Calculated properties

Sc2PdZn3 in Fmmm
functional: r2SCAN
interband ε2 (3 eV): 8.3
interband ε2 (5 eV): 9.1

Sr2CdSnCl8 in P2/m
functional: r2SCAN+rVV10
mean Bader basin volume (Sr): 18.8 Å³
mean Bader basin volume (Cd): 16.2 Å³
mean Bader basin volume (Sn): 23.0 Å³
mean Bader basin volume (Cl): 33.9 Å³